Simulation summary

When a (11-20)-oriented Rh2CoAl surface [P3m1] (8.0-Å-thick slab) is calculated with DFT (PBEsol), the work function Φ is 4.50 eV. We ran PET-OMat-S (machine-learned potential) on a (110)-oriented NpTe surface [Fm-3m] (8.6-Å-thick slab) and found that its surface energy γ is 0.73 J m-2. We ran DFT (PBEsol) on Pt9CuZn2 [P4/mmm] and found that its mean density of states in a window of roughly ±0.4 eV centred on EF is 0.760 states/eV per atom. When Ge on the In site in CaYAgIn [F-43m] (site fraction 1/8) is calculated with r2SCAN meta-GGA, the substitution energy E_sub is -0.67 eV. When ZrNb3Ru [R3m] is calculated with r2SCAN meta-GGA, the atomic volume is 17.6 Å3/atom. When a (100)-oriented Ti2NbAl5 surface [I4/mmm] (9.8-Å-thick slab) is calculated with DFT (PBEsol), the surface energy γ is 1.84 J m-2. We ran optPBE-vdW on a (10-11)-oriented Pt2B surface [P63/mmc] (9.8-Å-thick slab) and found that its mean density of states in a window of roughly ±0.2 eV centred on EF is 0.346 states/eV per atom. We ran rev-vdW-DF2 on the (10-10) surface of Ca2Pd6As3 [P-62m] (18.9 Å film) (remark: doubtful: it includes the strain energy of another functional's geometry) and found that its surface energy γ is 1.06 J m-2.